First-principles data

one-shot HSE06 on r2SCAN+rVV10 orbitals and geometries gives an unsupported w-ZnO(0001) film (P6_3mc, 4 cation layers) (2×2 cell, with 2 × (OH⁻ added on the positive face and H⁺ added on the negative face) per 36 Å² cell) (remark: not checked against measurements; sensitive to the arrangement of H; the k-mesh can miss a band edge) an electron affinity (from the bulk band edge, polarization's positive face) of 2.69 eV and an electron affinity (from the bulk band edge, polarization's negative face) of 3.43 eV.